Computed values

| Compound | Space group | System | expt. | Theory | Remark | Result |
|---|---|---|---|---|---|---|
| MnP-type iron arsenide | Pnma, no. 62 | (100)-plane biaxial strain: -1.5% | unstrained FeAs (MnP type, Pnma): ordered moment = 0.51 μB (for Fe, double-helix order) | DFT-PBEsol | - | highest spin moment of any atom 0.873 Bohr magnetons; elastic strain energy 5.338 meV atom⁻¹; mean in-plane stress (negative in compression) -4.425 GPa |
| double perovskite barium nickel tungstate | - | - | ordered moment = 2.3 μB (perovskite, for Ni, neutron diffraction) | DFT-PBEsol | - | highest spin moment of any atom 1.580 Bohr magnetons |
| Ni₃B₂MnO₈ | Pmc2₁, no. 26 | - | - | DFT-r2SCAN | - | highest spin moment of any atom 3.230 Bohr magnetons |
| CoCl2 | - | sheet | - | HSEsol | - | highest spin moment of any atom 2.670 Bohr magnetons |
| Be₂Gd₅Ru₃ | I2₁3, no. 199 | - | - | PBE+U | - | highest spin moment of any atom 6.960 Bohr magnetons |
| LuNi2F8 | I-42m | - | - | PBE+U | - | highest spin moment of any atom 1.970 Bohr magnetons |
| ilmenite-type SnMnO₃ | R-3, no. 148 | under 5 GPa | - | r²SCAN+rVV10 | - | highest spin moment of any atom 4.497 Bohr magnetons |
| KGd₃F₁₀ | Fm-3m, no. 225 | - | - | PBE+U | - | highest spin moment of any atom 6.840 Bohr magnetons |
| NiSnNb₂O₈ | C2/m, no. 12 | (001)-plane biaxial strain: -0.5% | - | DFT-PBE | - | highest spin moment of any atom 1.576 Bohr magnetons; elastic strain energy 0.494 meV atom⁻¹; mean in-plane stress (negative in compression) -0.869 GPa |
| HfWV₂O₈ | Cmmm, no. 65 | spins antiparallel between neighbouring (001) planes | - | DFT-PBE | - | highest spin moment of any atom 1.473 Bohr magnetons; energy difference E − EFM (reference initialized as FM) 120.2 meV per V atom |
| Na2Mn2PAs | P4mm | - | - | DFT-PBEsol | - | highest spin moment of any atom 3.269 Bohr magnetons |
| Mn₂PCl | P-6m2, no. 187 | lattice fixed to that of Mn₂AsCl | - | DFT-PBE | - | highest spin moment of any atom 3.833 Bohr magnetons |
| La₂NiSnO₆ | P2₁/c, no. 14 | (001)-plane biaxial strain: +0.5% | - | DFT-PBE | - | highest spin moment of any atom 1.551 Bohr magnetons; elastic strain energy 0.422 meV atom⁻¹; mean in-plane stress (negative in compression) 1.049 GPa |
| Li₂WCr₃O₈ | Cmc2₁, no. 36 | - | - | DFT-r2SCAN | - | highest spin moment of any atom 2.880 Bohr magnetons |
| SrMn₂As₂O₈ | R-3, no. 148 | - | - | DFT-r2SCAN | - | highest spin moment of any atom 4.520 Bohr magnetons |
| rhombohedral bismuth ferrite | - | under 1.5 GPa | BiFeO3 (perovskite, R3c) at ambient pressure: ordered moment = 3.7 μB (for Fe, neutron diffraction) | DFT-r2SCAN | - | highest spin moment of any atom 3.967 Bohr magnetons |
| Co₁₅Au₄Sb | P4/mmm, no. 123 | - | - | DFT-PBE | - | highest spin moment of any atom 1.740 Bohr magnetons |
| Cu2FeSnS4 | Fmm2 | - | - | DFT-PBEsol | - | highest spin moment of any atom 2.976 Bohr magnetons |
| nickel bromide | - | two-dimensional (2D) nanosheet, uniaxially strained in-plane by -1%, normal to a shortest lattice vector | - | DFT-PBEsol | - | highest spin moment of any atom 1.332 Bohr magnetons; elastic strain energy 0.654 meV atom⁻¹; σ2D (uniaxial, tensile positive) -0.492 N/m |
| Sr₆Co₂Rh₃O₁₅ | R32, no. 155 | - | - | DFT-r2SCAN | - | highest spin moment of any atom 0.800 Bohr magnetons |
| FeIr | R-3m | - | - | DFT-PBEsol | - | highest spin moment of any atom 2.541 Bohr magnetons |
| Cu2CoSnS4 | Fmm2 | +2% uniaxial strain along [010] | - | DFT (LDA) | - | highest spin moment of any atom 1.942 Bohr magnetons |
| Mn₂HfTiO₆ | R3, no. 146 | (0001)-plane biaxial strain: -1% | - | DFT (LDA) | - | highest spin moment of any atom 3.978 Bohr magnetons; elastic strain energy 1.948 meV atom⁻¹; mean in-plane stress (negative in compression) -2.698 GPa |
| Fe₄VC₂P | I4/mcm, no. 140 | - | - | DFT-PBE | - | highest spin moment of any atom 1.030 Bohr magnetons |
| LuNiGe | Pnma, no. 62 | - | - | DFT-PBE | - | highest spin moment of any atom 0.000 Bohr magnetons |
| Ruddlesden–Popper Sr₃Co₂O₅Cl₂ | - | (001)-plane biaxial strain: -1% | - | DFT-PBEsol | doubtful | highest spin moment of any atom 1.186 Bohr magnetons |
| manganese sulfide | P6₃/mmc, no. 194 | uniaxial ε_[0001] = -3.6%, ε⊥ = 0 | unstrained MnS (α, Fm-3m): ordered moment = 5 μB (for Mn, 4.2 K) | DFT-PBE | - | highest spin moment of any atom 3.829 Bohr magnetons; elastic strain energy 10.38 meV atom⁻¹; σ_uniaxial (tensile > 0) -5.531 GPa |
| gadolinium cuprate | I4/mmm, no. 139 | - | - | WC | - | highest spin moment of any atom 6.885 Bohr magnetons |
| Sr₃CuVO₆ | R-3c, no. 167 | - | - | PBE+U | - | highest spin moment of any atom 0.000 Bohr magnetons |
| Li3Fe3TeO8 | R-3m | -0.8% uniaxial strain along [0001] | - | DFT-PBEsol | - | highest spin moment of any atom 3.743 Bohr magnetons; elastic strain energy 0.371 meV atom⁻¹; σ_uniaxial (tensile > 0) -1.029 GPa |
| titanium tribromide | - | two-dimensional (2D) nanosheet | - | r²SCAN+rVV10 | - | highest spin moment of any atom 0.899 Bohr magnetons |
| K₄MoPtF₁₂ | R-3m, no. 166 | - | - | DFT-PBE | - | highest spin moment of any atom 1.060 Bohr magnetons |